the product complex of the vapor-phase ligand redistribution MoCl4 + GeH4 → MoHCl3 + GeH3Cl (triplet electronic state) was studied in ωB97M-V//ωB97X-D3(BJ) (remark: not checked against measurements), where its relative enthalpy ΔH at 298 K (isolated reactants taken as zero) equals 12.7 kJ mol⁻¹.
Within PW6B95-D3(BJ)//ωB97X-D3(BJ), the reactant complex of the gas-phase protolysis TaH3Cp2 + HI → TaH2Cp2I + H2 (singlet) (remark: not checked against measurements) is found to have a relative enthalpy ΔH at 298 K (isolated reactants taken as zero) of -30.3 kJ mol⁻¹.
Within PW6B95-D3(BJ)//ωB97X-D3(BJ), the product complex of the gas-phase ligand exchange Ir(Me-amd)(CO)2 + Zn(C2H5)2 → Ir(C2H5)(CO)2 + Zn(Me-amd)(C2H5) (singlet; Me-amd: N,N'-dimethylacetamidinate) (remark: not checked against measurements) is found to have a relative enthalpy ΔH at 298 K (isolated reactants taken as zero) of -115.9 kJ mol⁻¹.
the pre-reactive complex for the protonolysis reaction In(CH3)Cl2 + HCl → InCl3 + CH4 in the gas phase (calculated as a singlet) was studied in PW6B95-D3(BJ)//ωB97X-D3(BJ) (remark: not checked against measurements), where its relative enthalpy ΔH at 298 K (isolated reactants taken as zero) equals -25.5 kJ mol⁻¹.
Within PW6B95-D3(BJ)//ωB97X-D3(BJ), the reactant complex of the gas-phase oxidative addition Cu(acac) + CH3CH2I → Cu(C2H5)(acac)I (singlet; acac: acetylacetonate) (remark: not checked against measurements) is found to have a relative enthalpy ΔH at 298 K (isolated reactants taken as zero) of -91.0 kJ mol⁻¹.
Within ωB97M-V//ωB97X-D3(BJ), the reactant complex of the gas-phase ligand exchange Rh(EtCp)(chd) + AlH3 → RhH(chd) + AlH2(EtCp) (singlet; chd: 1,3-cyclohexadiene) (remark: not checked against measurements) is found to have a relative enthalpy ΔH at 298 K (isolated reactants taken as zero) of -51.4 kJ mol⁻¹.
the entrance-channel complex of the gas-phase ReCl5 + SiH4 → Re(SiH3)Cl4 + HCl silylation (triplet electronic state) was studied in PBE0-D3(BJ)//ωB97X-D3(BJ) (ωB97X-V for some structures) (remark: not checked against measurements; strong spin-orbit coupling is left out), where its relative enthalpy ΔH at 298 K (isolated reactants taken as zero) equals -4.8 kJ mol⁻¹.
Within r²SCAN-D4//ωB97X-D3(BJ), the product complex for the gas-phase abstraction reaction RhF6 + SiCl3 → RhF5 + SiCl3F (triplet electronic state) (remark: not checked against measurements) is found to have a relative enthalpy ΔH at 298 K (isolated reactants taken as zero) of -428.3 kJ mol⁻¹.
an intermediate of the gas-phase ligand exchange Ru(EtCp)(dmpd) + AlCl3 → Ru(EtCp)Cl + Al(dmpd)Cl2 (singlet, with both the old and the new bonds; dmpd: 2,4-dimethylpentadienyl) was studied in r²SCAN-D4//ωB97X-D3(BJ) (remark: not checked against measurements), where its relative enthalpy ΔH at 298 K (isolated reactants taken as zero) equals -62.8 kJ mol⁻¹.
the reactant complex of the gas-phase reaction Hf(CH3)2Cp2 + Si(OH)3(Si(OH)3) → Hf(Si(OH)3)(CH3)2Cp + Si(OH)3(cyclo[CHCHCHCHCH]) (singlet; second reactant: a molecular model of an oxygen vacancy, which is an Si-Si bond; surface modeled: silica) was studied in PBE0-D3(BJ)//ωB97X-D3(BJ) (remark: not checked against measurements), where its relative enthalpy ΔH at 298 K (isolated reactants taken as zero) equals -30.2 kJ mol⁻¹.
the reactant complex of the gas-phase ligand exchange NbCp(CO)4 + Al(CH3)3 → Nb(CH3)(CO)4 + Al(CH3)2Cp (singlet) was studied in PW6B95-D3(BJ)//ωB97X-D3(BJ) (remark: not checked against measurements), where its relative enthalpy ΔH at 298 K (isolated reactants taken as zero) equals -23.6 kJ mol⁻¹.
Within r²SCAN-D4//ωB97X-D3(BJ), the product complex of the vapor-phase ligand redistribution TaH(CH3)3Cl + AlH3 → TaH2(CH3)3 + AlH2Cl (calculated as a singlet) (remark: not checked against measurements) is found to have a relative enthalpy ΔH at 298 K (isolated reactants taken as zero) of -178.9 kJ mol⁻¹.
Within PBE0-D3(BJ)//ωB97X-D3(BJ), the reactant-complex minimum on the gas-phase potential energy surface for the protolysis In(CH3)3 + (CH3)2NNH2 → In(CH3N(CH3)NH)(CH3)2 + CH4 (calculated as a singlet) (remark: not checked against measurements) is found to have a relative enthalpy ΔH at 298 K (isolated reactants taken as zero) of -71.2 kJ mol⁻¹.
the pre-reactive complex for the protonolysis reaction Mo(NH2)2Cl3 + NH3 → Mo(NH2)3Cl2 + HCl in the gas phase (S = 1/2) was studied in PW6B95-D3(BJ)//ωB97X-D3(BJ) (remark: not checked against measurements), where its relative enthalpy ΔH at 298 K (isolated reactants taken as zero) equals -83.3 kJ mol⁻¹.
Within PBE0-D3(BJ)//ωB97X-D3(BJ), the pre-reactive complex for the protonolysis reaction AlF3 + CH3SH → Al(CH3S)F2 + HF in the gas phase (calculated as a singlet) (remark: not checked against measurements) is found to have a relative enthalpy ΔH at 298 K (isolated reactants taken as zero) of -109.4 kJ mol⁻¹.
Within r²SCAN-D4//ωB97X-D3(BJ), a ligand-transfer intermediate in the gas-phase reaction WH2Cl4 + BH3 → WH3Cl3 + BH2Cl (singlet state, old and new bonds both present) (remark: not checked against measurements) is found to have a relative enthalpy ΔH at 298 K (isolated reactants taken as zero) of -123.1 kJ mol⁻¹.
Within PW6B95-D3(BJ)//ωB97X-D3(BJ), the product complex of the gas-phase ligand exchange Cu(P(CH3)3)(acac) + SiH2Cl2 → Cu(P(CH3)3)Cl + SiH2ClOC(CH3)(CHC(CH3)(O)) (singlet; acac: acetylacetonate) (remark: not checked against measurements) is found to have a relative enthalpy ΔH at 298 K (isolated reactants taken as zero) of -97.4 kJ mol⁻¹.
Within PW6B95-D3(BJ)//ωB97X-D3(BJ), the product complex of the gas-phase ligand exchange TiHF3 + SiH4 → TiH2F2 + SiH3F (singlet) (remark: not checked against measurements) is found to have a relative enthalpy ΔH at 298 K (isolated reactants taken as zero) of 59.5 kJ mol⁻¹.
the pre-reactive complex for the protonolysis reaction Al(NH2)2F + NH3 → Al(NH2)3 + HF in the gas phase (calculated as a singlet) was studied in r²SCAN-D4//ωB97X-D3(BJ) (remark: not checked against measurements), where its relative enthalpy ΔH at 298 K (isolated reactants taken as zero) equals -103.4 kJ mol⁻¹.
the product complex of the gas-phase ligand exchange Co(acac)2 + BCl3 → Co(acac)Cl + BCl2OC(CH3)(CHC(CH3)(O)) (quartet; acac: acetylacetonate) was studied in PW6B95-D3(BJ)//ωB97X-D3(BJ) (remark: not checked against measurements), where its relative enthalpy ΔH at 298 K (isolated reactants taken as zero) equals -145.7 kJ mol⁻¹.
Within r²SCAN-D4//ωB97X-D3(BJ), the product complex of the gas-phase abstraction Hf(CH3O)4 + NH2 → Hf(CH3O)3(HCHO) + NH3 (doublet) (remark: not checked against measurements) is found to have a relative enthalpy ΔH at 298 K (isolated reactants taken as zero) of -126.3 kJ mol⁻¹.
the reactant adduct in the vapor-phase ligand-exchange step Rh(CH2CHCH2)3 + Zn(C2H5)2 → Rh(CH2CHCH2)2(C2H5) + Zn(CH2CHCH2)(C2H5) (calculated as a singlet) was studied in ωB97M-V//ωB97X-D3(BJ) (remark: not checked against measurements), where its relative enthalpy ΔH at 298 K (isolated reactants taken as zero) equals -20.2 kJ mol⁻¹.
Within PBE0-D3(BJ)//ωB97X-D3(BJ), an intermediate of the gas-phase oxidative addition Ru(CH3)Cp(CO) + CH4 → RuH(CH3)2Cp(CO) (singlet, with both the old and the new bonds) (remark: not checked against measurements) is found to have a relative enthalpy ΔH at 298 K (isolated reactants taken as zero) of -22.8 kJ mol⁻¹.
Within r²SCAN-D4//ωB97X-D3(BJ), the reactant complex of the gas-phase protolysis MoCp2Cl2 + HCOOH → Mo(HCOO)Cp2Cl + HCl (calculated as a singlet) (remark: not checked against measurements) is found to have a relative enthalpy ΔH at 298 K (isolated reactants taken as zero) of -52.7 kJ mol⁻¹.